Zn$_{3}$AsPO$_{8}$ (space group P1) | SCAN+rVV10 (remark: doubtful: it includes the strain energy of another functional's geometry) | excess enthalpy over a mechanical mixture of P$\bar{1}$ Zn$_{3}$P$_{2}$O$_{8}$ and P$\bar{1}$ Zn$_{3}$As$_{2}$O$_{8}$ -0.840 meV atom⁻¹